r²SCAN predicts that Mo_Mg in antifluorite Mg2Ge (1 out of 32) has a total spin magnetic moment of the cell of 4 μB and a largest local spin magnetic moment μ_spin of 2.560 μB.
r2SCAN+rVV10 gives Cl_Br^{0} in Cs2RuCl2Br4 (space group I4/mmm) (36-atom supercell) a total spin magnetic moment of the cell of 8 μB and a largest local spin magnetic moment μ_spin of 1.474 μB.
SOGGA11 predicts that V_Br^{0} in BrCl (space group Cmcm) (32-atom supercell) (remark: doubtful: the moment doesn't fit the electron count, so bands are partly filled on this k-mesh) has a total spin magnetic moment of the cell of 0.741 μB and a largest local spin magnetic moment μ_spin of 0.085 μB.
GGA-PBEsol predicts that V_N^{0} (next to 1 B) in AlBN2 (space group P3m1) (36-atom supercell) has a total spin magnetic moment of the cell of 0.999 μB and a largest local spin magnetic moment μ_spin of 0.241 μB.
GGA-PBEsol gives V_Sc^{0} in InScN2 (space group Pmc2_1) (32-atom supercell) a total spin magnetic moment of the cell of 3 μB.
r²SCAN gives V_Sc^{0} (site 1 of 2) in MgSc2HfO6 (space group R3) (40-atom supercell) a total spin magnetic moment of the cell of 3 μB and a largest local spin magnetic moment μ_spin of 0.601 μB.
TM gives Bi_Te (site 2 of 2) in WMo2Se2Te4 (space group P-6m2) (1 out of 16) (remark: doubtful: the moment doesn't fit the electron count, so bands are partly filled on this k-mesh) a total spin magnetic moment of the cell of 0.750 μB and a largest local spin magnetic moment μ_spin of 0.110 μB.
r2SCAN+rVV10 predicts that V_Sb^{0} in Ca2MnSbO6 (space group C2/m) (40-atom supercell) (remark: not the ground state) has a total spin magnetic moment of the cell of 11 μB and a largest local spin magnetic moment μ_spin of 2.552 μB.
DFT-LDA predicts that Ga_Te^{0} in In2Ga2S3Te (space group P3m1) (32-atom supercell) (remark: doubtful: the moment doesn't fit the electron count, so bands are partly filled on this k-mesh) has a total spin magnetic moment of the cell of 0.521 μB and a largest local spin magnetic moment μ_spin of 0.076 μB.
GGA-PBEsol predicts that C_i^{0} in Sr3LaFe4O12 (space group Im-3m) (40-atom supercell) (remark: doubtful) has a total spin magnetic moment of the cell of 24.38 μB.
WC predicts that Zn substituting for Ta in wolframite-type GaTaO4 (space group P2/c) (1 in 4) has a total spin magnetic moment of the cell of 3 μB and a largest local spin magnetic moment μ_spin of 0.412 μB.
GGA-PBEsol gives H_i^{0} in CdZn2SSe2 (space group I-4m2) (30-atom supercell) a total spin magnetic moment of the cell of 0.926 μB and a largest local spin magnetic moment μ_spin of 0.104 μB.
r²SCAN predicts that W substituting for Zr in ZrSiO4 (space group I41/amd) (1 in 8) has a total spin magnetic moment of the cell of 2 μB.
r2SCAN+D3(BJ) gives Ru_Ag in chalcopyrite AgAlS2 (1 out of 10) a total spin magnetic moment of the cell of 3 μB and a largest local spin magnetic moment μ_spin of 2.165 μB.
r²SCAN gives V_Ba^{0} in Ba2CaFeO6 (space group Fm-3m) (30-atom supercell) (remark: doubtful) a total spin magnetic moment of the cell of 14 μB.
GGA-PBEsol gives N_O (2-fold site) in CsFeS2O8 (space group P-3) (12.5% N substitution) (remark: not the ground state) a total spin magnetic moment of the cell of 4 μB and a largest local spin magnetic moment μ_spin of 2.840 μB.
r2SCAN+rVV10 predicts that P_O (next to 2 Ni) in Y2Ni2O7 (space group Fd-3m) (1 out of 28) has a total spin magnetic moment of the cell of 5 μB and a largest local spin magnetic moment μ_spin of 0.878 μB.
GGA-PBEsol predicts that Zn_Tl (site 1 of 2) in KNaTl2O2 (space group Cm) (1 out of 12) (remark: doubtful) has a total spin magnetic moment of the cell of 0.258 μB and a largest local spin magnetic moment μ_spin of 0.007 μB.
AM05 predicts that Bi_Sb in La3Mn2Sb3O14 (space group R-3m) (1 out of 6) has a total spin magnetic moment of the cell of 18 μB and a largest local spin magnetic moment μ_spin of 4.417 μB.
r²SCAN gives Cr substituting for Nb in Ca2Nb2O7 (space group Fd-3m) (1 in 8) a total spin magnetic moment of the cell of 1 μB.
optB86b-vdW predicts that V_In^{0} in CaInO2Cl (space group C2/m) (30-atom supercell) has a total spin magnetic moment of the cell of 3 μB and a largest local spin magnetic moment μ_spin of 0.644 μB.
r²SCAN predicts that vanadium substituting for iron in LiLa2FeO6 (space group R-3) (1 out of 4) (remark: not the ground state) has a total spin magnetic moment of the cell of 9 μB and a largest local spin magnetic moment μ_spin of 2.464 μB.
r²SCAN predicts that Mn_Co in AuCoS2 (space group R-3m) (1 out of 7) has a total spin magnetic moment of the cell of 3.999 μB and a largest local spin magnetic moment μ_spin of 3.653 μB.
AK13 predicts that S_O (next to 1 Hf and 2 V) in V4HfTiO10 (space group Amm2) (1 out of 30) has a total spin magnetic moment of the cell of 24 μB and a largest local spin magnetic moment μ_spin of 1.973 μB.
DFT-LDA predicts that Zn substituting for In (site 5 of 5) in In5Ga3Se8 (space group P3m1) (1 in 15) (remark: doubtful) has a total spin magnetic moment of the cell of 0.091 μB and a largest local spin magnetic moment μ_spin of 0.007 μB.
TASK predicts that Mn_Zn (site 1 of 2) in monoclinic ZnAs2 (1 out of 8) has a total spin magnetic moment of the cell of 5.003 μB and a largest local spin magnetic moment μ_spin of 4.373 μB.
DFT-LDA predicts that Cd_Ag in AgGaPtO4 (space group Imma) (1 out of 4) (remark: doubtful) has a total spin magnetic moment of the cell of 0.002 μB and a largest local spin magnetic moment μ_spin of 0.000 μB.
DFT-LDA predicts that Sb_Ru (site 2 of 3) in Ca2Ru3O8 (space group P1) (1 out of 6) has a total spin magnetic moment of the cell of 2.946 μB and a largest local spin magnetic moment μ_spin of 0.682 μB.
r²SCAN predicts that K_Hf in zircon-type HfSiO4 (1 out of 8) has a total spin magnetic moment of the cell of 2.999 μB and a largest local spin magnetic moment μ_spin of 0.167 μB.
r2SCAN+D3(BJ) gives a neutral In vacancy (next to 2 As, 1 P and 1 Sb) in In5P3AsSb (space group Cm) (30-atom cell) a total spin magnetic moment of the cell of 1 μB and a largest local spin magnetic moment μ_spin of 0.170 μB.
GGA-PBEsol gives a neutral B-on-Mn antisite in TaMnB4 (space group P6/mmm) (48-atom cell) (remark: doubtful) a total spin magnetic moment of the cell of 3.753 μB.
r²SCAN gives Sb_Zn in La2ZnCrO6 (space group R-3) (1 out of 4) a total spin magnetic moment of the cell of 11 μB and a largest local spin magnetic moment μ_spin of 2.332 μB.